| formula | system | functional | result |
|---|---|---|---|
| aqueous [SnF(OH)5]²⁻ ion | octahedral, S = 0 | B3LYP-D4/C-PCM with 12 explicit outer waters | mean bond length from Sn to F 2.064 Å; mean bond length from Sn to hydroxide 2.082 Å; number of hydrogen bonds donated to the outer waters 4; number of hydrogen bonds accepted from the outer waters 10 |
| aqueous [SnF3(OH)(H2O)2] | octahedral, singlet | B3LYP-D4/C-PCM with 12 explicit outer waters | mean bond length from Sn to F 2.009 Å; mean bond length from Sn to hydroxide 2.010 Å; mean bond length from Sn to water 2.124 Å; number of hydrogen bonds donated to the outer waters 4; number of hydrogen bonds accepted from the outer waters 4 |